First-principles data

Sc2ZnAl3 (#194) by MACE-MPA-0 (machine-learned potential) -> elastic constant C44 61.91 GPa, Poisson's ratio (Hill average) 0.214, longitudinal speed of sound in a polycrystal 6.966 km/s, transverse speed of sound in a polycrystal 4.201 km/s, elastic Debye temperature 529.1 K
SrPtAgGa2 (#129) by PBEsol -> formation energy -0.62 eV per atom
MgPb2S2Se (I4/mmm), Sb substituting for Se, 1 in 5 by r2SCAN+rVV10 (remark: doubtful: the moment doesn't fit the electron count, so bands are partly filled on this k-mesh) -> net spin moment of the cell 0.704 μB, largest spin moment on one atom 0.121 μB
Li2PbF6(11-20) slab (#162), 7.6 Å thick film by HISS -> calculated smallest direct gap 2.985 eV
LaYP2 (#123), neutral lanthanum vacancy, supercell of 32 atoms by HISS -> density of states within about 0.4 eV of the Fermi level 0.242 states/eV per atom
TiCu3 (Pmmn) by r2SCAN -> lattice constant a 4.276 Å, lattice constant b 5.391 Å, lattice constant c 4.390 Å, density 7.829 g/cm³, mean distance to the nearest neighbour 2.520 Å, mean distance from Ti to its 12 nearest neighbours 2.623 Å
ScAgTe2(11-20) slab (#160), 8.4 Å thick film by PBEsol -> electron affinity 4.33 eV
VCo3(311) slab (#221), 5.2 Å thick film by PBEsol (remark: doubtful) -> surface energy 3.53 J/m²
Ca2GdYLi4Pb4 (#12) by HSE06 -> magnetic moment 0.59 μB per atom
BaSr2CrF8 (#2), neutral barium-on-strontium antisite defect, supercell of 36 atoms by r2SCAN+rVV10 -> calculated widest gap near the Fermi level 2.534 eV, calculated gap between filled and empty levels 2.534 eV
Sr2MnAsO6 (#87) by N12 (remark: doubtful: the moment doesn't fit the electron count, so bands are partly filled on this k-mesh) -> calculated gap between filled and empty levels 0.000 eV
Mo3GeSi5(010) slab (#44), 9.6 Å thick film by r2SCAN -> surface energy 2.90 J/m²
ordered CdSe0.125Te0.875 (#156), arsenic-on-selenium substitution, 1 out of 4 by HSE06 (remark: doubtful: it includes the strain energy of another functional's geometry) -> substitution energy 2.33 eV
Ti4SbN2S(11-20) slab (#187), 7.9 Å thick film by BLYP -> density of states within about 0.2 eV of the Fermi level 0.609 states/eV per atom
GaGe2Sb (I-42d), neutral Li interstitial, 32-atom cell by r2SCAN+SOC -> density of states within about 0.4 eV of the Fermi level 0.203 states/eV per atom
β-HgS (F-43m), Au substituting for Hg, 1 in 27 by r2SCAN -> substitution energy 1.27 eV
Sr3Al3SiGeNbO14 (#143) by PBEsol -> volume 12.9 Å³ per atom
FePd3 (#139), neutral palladium vacancy (site 3 of 3), 32-atom cell, Pd-rich growth conditions by HSE06 (remark: doubtful: it includes the strain energy of another functional's geometry) -> formation energy 1.49 eV
Fe4Co3PtNi2(110) slab (#99), 4.0 Å thick film by PBEsol -> density of states within about 0.2 eV of the Fermi level 0.841 states/eV per atom, spin polarisation near the Fermi level -52.23 %, largest spin moment on one atom 2.895 μB
Ba6Pd2Zn(11-20) slab (#162), 7.9 Å thick film by PBEsol -> density of states within about 0.2 eV of the Fermi level 0.908 states/eV per atom
CsMoTeO6(11-20) slab (#149), 5.4 Å thick film by PBEsol+DMFT -> largest lasting moment of a d shell in the paramagnet 0.260 μB, largest instantaneous moment of a d shell 1.603 μB, mass enhancement of the quasiparticles 1.416
Mg3La4Ge (P4/mmm), (110) surface, 11.1 Å film by r2SCAN -> surface energy 0.81 J/m²
CaSn2Te3(11-20) slab (#164), 4.5 Å thick film by SOGGA -> ionization energy 4.90 eV
Mg3CuAl3Ge2 (#189) by PBEsol -> density of states within about 0.2 eV of the Fermi level 0.313 states/eV per atom, shear modulus (Hill average) 43.56 GPa, Young's modulus (Hill average) 109.3 GPa, elastic constant C11 140.3 GPa, elastic constant C12 49.81 GPa, elastic constant C13 36.78 GPa
Ca2Pt3CuAl4 (#115), neutral platinum vacancy (4-fold site), 30-atom cell, chemical potentials of the pure elements by PET-MAD-S 1.6 (machine-learned potential) -> formation energy 2.42 eV
ScPdCu4 (#216) by PET-OMat-S (machine-learned potential) -> bulk modulus 127 GPa
NbNiAl2 (P4/mmm), (110) surface, 10.1 Å film by r2SCAN -> calculated band gap 0.00 eV
La2SnO5(100) slab (#55), 9.8 Å thick film by HISS -> ionization energy 7.28 eV
CrB(100) slab (#63), 8.7 Å thick film by HSE06 -> calculated band gap 0.00 eV; vs lab value: bulk CrB (orthorhombic, Bf type, Cmcm): band gap 0 eV (metallic, no gap)
TiNbWAl(110) slab (#216), 9.0 Å thick film by PBEsol -> surface energy 2.33 J/m²
Sc4Ni2ZnGa (R-3m), (10-10) surface, 6.6 Å film by PBEsol -> density of states within about 0.2 eV of the Fermi level 0.805 states/eV per atom
TiCuGeSi (P4/nmm), (100) surface, 5.4 Å film by PBEsol -> density of states within about 0.2 eV of the Fermi level 0.703 states/eV per atom